formula; system; theory; remark; E_seg, 9th → 1st (outermost) layer (negative if favorable) [eV]; segregation energy to the 3rd atomic layer from the 9th, under a dimer row (negative = energetically favored) [eV]
bare diamond(001)-2×1; neutral Ge atom on C's site, surface cell area 1.01 nm²; RPBE//r2SCAN+rVV10; "r2SCAN+rVV10 missed its lab check; includes a rearrangement of the surface; its electronic state is in doubt"; -5.96; -1.23